Calculated properties

When an W atom dissolved interstitially in amorphous W2N (seeded in the largest open-volume sites and relaxed, site-averaged) is calculated with RPBE on r2SCAN geometries (remark: the same calculation in r2SCAN missed its lab check; a learned potential made the glass; the glass settled further at some sites; single hops understate the barrier to diffusion), the E_m of the easiest single hop is 1.57 eV and the solution energy at the saddle point of the lowest-barrier hop, relative to bulk W is 2.17 eV.

We ran HSE06 on a Cd interstitial defect (Cd_i) in Si (charge +1, spin 1/2, about Td symmetry, nucleus: Si with 4 Si at 2.36 Å, 7.08 Å from the atom with the most spin, mean of 4 alike) (remark: this charge is never the stable one; probably depends on the cell's size; the isotropic part lacks core polarization) and found that its weakest principal silicon-29 hyperfine coupling is -4.32 MHz, its intermediate-magnitude principal value of the ²⁹Si hyperfine tensor is -4.32 MHz and its largest-magnitude principal value of the ²⁹Si hyperfine tensor is -4.35 MHz.

We ran LC-ωPBE-D3(BJ)/SMD//B3LYP-D4 on Si–O bond cleavage in Si(OH)3-OSi(OH)3 (SiO2 cluster model) by two HF molecules in aqueous solution (associative alternative to the most favorable pathway found, 1 M etchant as a preformed complex, 3 added explicit waters) (remark: this method missed its lab check) and found that its maximum Gibbs energy rise from the reactants or any minimum to a later transition state at 25 °C is 55.4 kJ/mol.

When the reaction Si-C + H2O → Si-OH + H-C of one molecule with one Si-C bond in non-crystalline SiCN hydrogenated to 39 at.% H (cell formula Si36N22C28H54) (at one 1.89 Å bond picked for a low product, with the attacked Si bonded to 1 H, 1 N and 2 C, and the leaving C to 1 H and 3 Si at angles of 90°, 110° and 146° to the bond, at the transition state) is calculated with r2SCAN+rVV10 (remark: the glass is a bond-switching model), the imaginary frequency ω_i of the unstable mode in an otherwise rigid glass is 765 cm-1, the d(Si–C) between the attacked and leaving atoms is 2.16 Å, the interatomic distance from the attacked Si center to the O of the reacting molecule is 1.99 Å, the O–H distance (O from the molecule, H the transferred atom) is 1.34 Å and the distance between the leaving-group carbon and the transferring hydrogen is 1.26 Å.

When a surface Al atom (bonded to 6 Ni and 2 Al, and to 2 F of the adsorbate; 0.3 Å above the adsorbate-free surface's top heavy atom) beside reacted F2 (split into 2 × F (on Al)) on bare NiAl(110) (coverage 1.08 per nm²) is calculated with r2SCAN ΔSCF on r2SCAN+rVV10 geometries (remark: its lab check passed, but had no case like this; its calibration, in a metal, may not carry over; other products may be lower), the Al 2p3/2 core-level binding energy (CLBE, Fermi-level reference, aligned to one measured peak) is 73.63 eV.

We ran B2GP-PLYP-D3(BJ)//ωB97X-D3(BJ) on dissociative electron attachment to gas-phase BBrI2 yielding BI2⁻ + Br (remark: not checked against measurements) and found that its 0 K thermochemical threshold energy is 2.39 eV.

When an isolated pair of neutral Sc and Ag atoms (lowest electronic state found, relative to the separate atoms) is calculated with scalar-relativistic PBE0 (remark: not checked against measurements), the E_int at R = 0.25 Å is 10168.6 eV, the E_int at R = 0.3 Å is 6724.1 eV, the E_int at R = 0.35 Å is 4516.4 eV, the E_int at R = 0.4 Å is 3162.1 eV, the E_int at R = 0.45 Å is 2284.4 eV and the E_int at R = 0.5 Å is 1692.3 eV.

We ran PBEsol (partly with r2SCAN force constants) + T-matrix and Boltzmann transport on a vacancy on O's site in bixbyite In2O3 (Ia-3) (defect charge +2, concentration 1e20 cm⁻³, carrier-phonon scattering not included) (remark: the same calculation in r2SCAN missed its lab check on dopants that give free carriers; the defect's scattering is probably a little low; the change in the bonds probably reaches beyond the atoms calculated; a lower structure may have been missed; this charge state may not be the stable one) and found that its κ_ph at 300 K for a 20 nm phonon-boundary scattering length is 3.27 W m⁻¹ K⁻¹, its κ_ph at 300 K for a 100 nm phonon-boundary scattering length is 5.29 W m⁻¹ K⁻¹ and its κ_ph at 300 K for a 1000 nm phonon-boundary scattering length is 8.80 W m⁻¹ K⁻¹.

When Al on Si's site next to interstitial O in 4H-SiC (P63mc) (4H polytype, charge 0, spin 1/2, on the quasi-cubic site of Si, about Cs symmetry) is calculated with PBEsol on HSE06 geometries, the total net spin on aluminum atoms is 0.02 electrons, the total net spin on carbon atoms is 0.81 electrons, the total net spin on oxygen atoms is 0.08 electrons and the total net spin on silicon atoms is 0.09 electrons.

We ran PBEsol (partly with r2SCAN force constants) + T-matrix and Boltzmann transport on a substitutional Br atom (Br_C) in diamond (C) (defect charge +1, concentration 1e20 cm⁻³, carrier-phonon scattering not included) (remark: the same calculation in r2SCAN missed its lab check on dopants that give free carriers; from a small supercell, whose images affect the defect strongly; the force constants are rough) and found that its decrease in the lattice contribution to the thermal conductivity at 300 K is 81 % and its increase in thermal resistivity at 300 K is 1.9 m K/kW.

When OH adsorbed on Si-terminated CoSi2(111) is calculated with RPBE//rev-vdW-DF2 (remark: the same calculation in rev-vdW-DF2 missed its lab check), the E_f (vs. H2O(g), H2(g)) is -0.38 eV.

When a complex of an O vacancy defect and F on the O site (v_O–F_O) in monoclinic ZrO2 (charge 0, spin 1/2, on the O site with 4 Zr at a mean 2.21 Å and the O site with 3 Zr at a mean 2.09 Å, about C1 symmetry, nucleus: O with 3 Zr at 2.05 to 2.14 Å, 5.08 Å from the atom with the most spin) is calculated with HSE06, the p contribution to the site's PAW-sphere spin magnetisation is 0.002 electrons.

We ran RPBE on the CsCl-type RuAl(110)/3.2 N atoms per nm²/CsCl-type RuAl(110) junction (written bottom/top, parallel close-packed rows) (remark: the same calculation in r2SCAN missed its lab check; an idealized interface; a lower structure may exist) and found that its work of separation W_sep at the weakest plane is 3.38 J/m^2.

When a pair of neutral Cl and Mo atoms in vacuum (lowest state found, head-on (180° c.m. scattering), c.m. energies) is calculated with scalar-relativistic LDA (remark: not checked against measurements), the internuclear separation at closest approach for E = 1000 eV is 0.546 Å and the internuclear separation at closest approach for E = 3000 eV is 0.3737 Å.

When the reaction 1/2 H2(g) → H(surface) on rearranged form of bare C54-TiSi2(001), after adsorbing 7.7 H per nm² (A = 1.57 nm² per surface cell) is calculated with RPBE//r2SCAN+rVV10 (remark: not checked against measurements; a rebuilt layer, which a real surface needn't reach), the mean ΔE_rxn from zero up to this coverage is -0.03 eV and the coverage-averaged reaction energy, 5.1 nm⁻² → this coverage is -0.04 eV.

When wurtzite GaN with Sc on 33.3% of the cation sites ((0001) film at +1% biaxial strain, one quasi-random Ga32Sc16N48 cell, uniform polarization reversal through the layered hexagonal structure) is calculated with LDA, the ferroelectric polarization P_s along c, half of the total reversal 2P_s is 112.9 μC cm⁻².